a mean-field microkinetic model on r²SCAN+rVV10//rev-vdW-DF2 (worse than guessing on published processes) run on thermal ALD Co from Co(C5H5)2 and O3 on Co(0001) substrates, doses: 10 Pa for 2 s then 100 Pa for 10 s, with 5 s purges (remark: this model missed its lab check; the growth of metal is probably false, as such processes give oxides; the model has no sink for the precursor's carbon, so any that stays limits growth; self-limited growth) finished: net growth per cycle (GPC) of Co at 400 °C = 2.0 atoms/nm²